First-principles data

B$_2$PN in Amm2
functional: vdW-DF3-opt2
remark: doubtful: the cell and its end members may not have kept one structure
E$_{mix}$ (ref. BN and BP, both Fmm2): 393.2 meV atom⁻¹